DFT results

| formula | functional | remark | ΔE$_{diss}$(0 K) [eV] |
|---|---|---|---|
| gas-phase reaction GaHBr$_{2}$⁻ → GaBr$_{2}$ + H⁻ | ωB97M-V//ωB97X-D3(BJ) | not checked against measurements | 3.81 |
| gas-phase fragmentation of SeCl(NCO)⁺ to Cl⁺ and neutral Se(NCO) | ωB97M-V//ωB97X-D3(BJ) | not checked against measurements | 6.47 |
| the gas-phase dissociation GaMe2(SiMe3)⁺ → GaMe(SiMe3)⁺ + CH3 | ωB97M-V//ωB97X-D3(BJ) | not checked against measurements | 1.07 |
| the gas-phase dissociation SiFI3⁺ → SiFI2⁺ + I | ωB97M-V//ωB97X-D3(BJ) | not checked against measurements | 1.05 |
| gas-phase dissociation SnH2(NMe2)⁺ → SnH(NMe2)⁺ + H | ωB97M-V//ωB97X-D3(BJ) | not checked against measurements | 2.57 |
| dissociation of rearranged CoCl$_{2}$Br⁺ into CoClBr⁺ and Cl in the gas phase | ωB97M-V//ωB97X-D3(BJ) | not checked against measurements | 2.18 |
| the gas-phase dissociation GaBr2I⁻ → GaBrI⁻ + Br | ωB97M-V//ωB97X-D3(BJ) | not checked against measurements | 2.25 |
| GeF$_{2}$(NH$_{2}$)$_{2}$⁻(g) → GeF$_{2}$(NH$_{2}$)⁻(g) + NH$_{2}$(g) | ωB97M-V//ωB97X-D3(BJ) | not checked against measurements | 1.12 |
| AlBr$_{3}$(CO)⁺ → AlBr$_{3}$⁺ + CO (gas phase) | ωB97M-V//ωB97X-D3(BJ) | not checked against measurements | 0.88 |
| gas-phase dissociation ZrCpH2⁺ → ZrCpH⁺ + H | ωB97M-V//ωB97X-D3(BJ) | not checked against measurements | 2.67 |
| gas-phase dissociation NiCl2(C2H4)⁺ (rearranged) → NiCl2 + C2H4⁺ | ωB97M-V//ωB97X-D3(BJ) | not checked against measurements | 1.43 |
| PO⁻ + I dissociation channel of isolated POI⁻ | ωB97M-V//ωB97X-D3(BJ) | not checked against measurements | 2.93 |